PET-OMat-S (machine-learned potential) gives Hf4InC2As (space group P-6m2) a C44 of 96.05 GPa, a Poisson's ratio (Voigt–Reuss–Hill average) of 0.235, a longitudinal acoustic velocity (polycrystalline average) of 4.808 km/s, an isotropic aggregate V_S of 2.829 km/s and a Debye temperature from elastic constants of 364.0 K.
PET-OMAD-S (machine-learned potential) predicts that Sn6Ge3Si5 (space group R3m) has a C44 of 24.88 GPa, a Poisson's ratio (Voigt–Reuss–Hill average) of 0.293, an estimated Vickers hardness (empirical correlation) of 4.061 GPa, a longitudinal acoustic velocity (polycrystalline average) of 4.370 km/s, an isotropic aggregate V_S of 2.366 km/s and a Debye temperature from elastic constants of 263.9 K.